DFT results

Rb3KZn2Ge2 [Pm], neutral H interstitial, 32-atom cell; r2SCAN+D3(BJ) (remark: doubtful); net spin moment of the cell 0.250 μB; largest spin moment on one atom 0.010 μB
RbLiCrO₄ [P31c], Cl(O) (5-fold site), 1 in every 24 substituted; DFT (PBEsol); net spin moment of the cell 1 μB; largest spin moment on one atom 0.679 μB
LaTiP₂O₈ [C2], Cl(O) (site 4 of 4), 1 in every 32 substituted; r2SCAN+rVV10; net spin moment of the cell 5 μB; largest spin moment on one atom 1.117 μB
ZnSiPAs [I2₁2₁2₁], Ge(As), 1 in every 8 substituted; DFT (r2SCAN) (remark: doubtful); net spin moment of the cell 0.185 μB; largest spin moment on one atom 0.044 μB